Computed values

| Formula | Functional | Remark | Result |
|---|---|---|---|
| KYS2(10-14)/barium stannate (100) interface | r²SCAN+rVV10 | - | separation work 2.05 J/m^2; shortest interatomic distance across the interface 2.43 Å; interface dipole (ID) 0.281 eV |
| Pd2Si on CdSe(10-10) | r²SCAN with HSE06 band edges | this method failed a lab check: a barrier's change between two contacts on one III–V crystal; this method failed a lab check: a barrier's change between two nitrides or other such compounds on Si or Ge | Schottky barrier height for electrons 0.247 eV; Schottky barrier height for holes 1.17 eV |